Computed values

According to TASK, N_O near the a-HfO<sub>2</sub>/a-InGaZn<sub>4</sub>O<sub>7</sub> interface (0.8 Å deep in the a-InGaZn<sub>4</sub>O<sub>7</sub> layer measured from interface 2, bonded to 1 Hf, 1 In and 2 Zn) (remark: one site in one model; shallow levels aren't counted; includes a wider rearrangement of the stack; a more oxidized form may be more stable) has a stable charge with the Fermi level at the VBM of amorphous InGaZn4O7 of 5 e and a stable charge with the Fermi level at the CBM of amorphous InGaZn4O7 of -1 e.